elementary step CCCC* → 2C2* on the Rh(111) surface by RPBE//rev-vdW-DF2 => activation barrier from the adsorbed reactant 1.52 eV
OH-terminated amorphous SiO2 (4.1 OH nm⁻²), reaction OH* + PhCOOH → C7H5O2* + H2O (PhCOOH = benzoic acid), supercell area of 1.45 nm² by r2SCAN+rVV10 (remark: not checked against measurements; one patch of a glass that a learned potential made; the slab has a lower form) => reaction energy (from the separated reactants to the adsorbed products) -0.87 eV, reaction energy (from the separated reactants to the separated products) -0.18 eV, desorption energy of the gaseous product 0.69 eV
isolated neutral Mo–Sn atom pair, lowest-energy electronic solution found, classical scattering integral over the repulsive part of the pair potential, energy as E_CM by scalar-relativistic LDA (remark: not checked against measurements) => momentum-transfer cross section (at 100 eV) 5.27 Å², momentum-transfer cross section (at 300 eV) 3.32 Å², momentum-transfer cross section (at 1000 eV) 1.86 Å², momentum-transfer cross section (at 3000 eV) 1.01 Å²
gaseous SbO(OH), name: hydroxooxoantimony by binary-encounter-Bethe (BEB) theory on Hartree-Fock orbitals with an ωB97M-V threshold (remark: not checked against measurements) => total electron-impact ionization cross section at 12 eV 0.244 Å², total electron-impact ionization cross section at 15 eV 0.978 Å², total electron-impact ionization cross section at 20 eV 2.46 Å², total electron-impact ionization cross section at 30 eV 4.68 Å², total electron-impact ionization cross section at 50 eV 6.57 Å², total electron-impact ionization cross section at 70 eV 7.08 Å²
(Zn, Ti)-codoped w-AlN with Zn on 16.7% and Ti on 16.7% of cation sites, (0001) film, ε_xx = ε_yy = +1%, single SQS cell (Al32Zn8Ti8N48) by r2SCAN+rVV10 (remark: this method missed its lab check) => electromechanical coupling kt² 10.6 %
amorphous InGaZnO4 of low density (5.24 g/cm³), Zn atom (neighbours O at 1.90, 1.92 and 1.93 Å; H at 1.79 Å; nearest metal In at 2.94 Å; 1.79 Å from the defect) at interstitial H (charge -1; as H on metal; nearest metals Zn at 1.8 Å, In at 1.9 Å, In at 2.8 Å, Ga at 2.8 Å and In at 3.1 Å) by LAK ΔSCF on r2SCAN geometries (remark: not checked against measurements; a learned potential made the glass; usually not the lowest form at this charge; without the cell's charged background, about 0.2 eV higher per unit of positive charge) => core-level Zn 2p binding-energy shift (relative to its element's mean in the defect-free film) -0.35 eV
polar orthorhombic (Pca21) HfO2 with Sc on 6.25% of the cation sites and F on 3.12% of the anion sites, stress-free, one quasi-random Hf30Sc2O62F2 cell by DFT-PBEsol => mean static permittivity (at fixed strain) 21.8, static permittivity along the long axis a (at fixed strain) 19.6, static permittivity along b (at fixed strain) 23.6, static permittivity along the polar axis c (at fixed strain) 22.3
gas-phase dissociative ionization e⁻ + SiH(vinyl) → Si(vinyl) + H⁺ + 2 e⁻ by ωB97M-V//ωB97X-D3(BJ) (remark: not checked against measurements) => thermochemical threshold energy at 0 K 16.70 eV
gallium antimonide (GaSb) (space group F-43m), Shockley partial of 90° character, Burgers vector 1/6⟨112⟩, line along ⟨110⟩, glide plane (111), core structure: glide set, with the single-period reconstruction, dipole array with cores 21 Å apart by dielectric-dependent r2SCAN hybrid on r2SCAN geometries (remark: the same calculation in HSE06 missed its lab check; the cell has little or no gap, so it may not be converged; an electronic state is unsure; bands overlap or are partly filled) => highest filled level above the bulk valence band (over both cores, with a bulk gap of 0.7 eV) 0.04 eV, lowest empty level above the bulk valence band (over both cores, with a bulk gap of 0.7 eV) 0.13 eV
the aqueous cleavage of the Ge-H bond of Ge(SiH3)3-H (a cluster model of SiGe) by F⁻, 3 further explicit waters, etchant at 1 mol/L, direct path with no adduct by ωB97M-V/C-PCM//B3LYP-D4 (remark: this method missed its lab check; the change with temperature is unreliable; a lower path may exist; ωB97M-V's barriers for Ge and SiGe are far above those from measured etch rates) => log10 of the Eyring rate per bond in s⁻¹ (80 °C, 1 mol/L of etchant) -15.6
NH2/H-terminated Si(100)-(2×1) (one of each per dimer, all NH2 on the same side of the dimer row), C atom (in C9H24HfN3; bonded to 3 H and N; one of 3 alike) of the adsorbed product of the step N-H* + Hf(NEtMe)4 → N-Hf(NEtMe)3* + HNEtMe, coverage 0.85 × 10¹⁴ cm⁻² by PBEsol ΔSCF on r2SCAN+rVV10 geometries (remark: not checked against measurements; the product may have lower forms) => core-level C 1s binding-energy shift (relative to C bonded to 3 H and N in gaseous Hf(NEtMe)4) -1.09 eV
(2×2)-O/Ru(0001) (0.25 ML, hcp hollow), surface Ru atom (bonded to O and 9 Ru, and to Mo of the adsorbate; 1.2 Å below the adsorbate-free surface's top heavy atom; one of 2 alike) beside reacted Mo(C6H6)2 (split into C6H6Mo (on O and Ru) and C6H6 (with no bond to the surface)), coverage 0.99 × 10¹⁴ cm⁻² by r2SCAN+rVV10 (remark: other products may be lower) => bond length Ru-O 2.06 Å, shortest bond length Ru-Ru 2.56 Å, longest bond length Ru-Ru 2.84 Å, bond length Ru-Mo (to the adsorbate) 2.46 Å